| Formula | System | Functional | Remark | Favored charge state at E_F = E_V of monoclinic HfO2 [e] | Most stable charge state with the Fermi level at the conduction-band minimum of monoclinic HfO2 [e] |
|---|---|---|---|---|---|
| Mg on Hf's site near the interface of monoclinic HfO2(001) on amorphous SiO2 | 1.2 Å into the monoclinic HfO2 layer from interface 2, 7-fold coordinated by O | r²SCAN | one site in one model; shallow levels aren't counted; a charge that is stable in HSE06 wasn't tried in r2SCAN | 0.00 | -2 |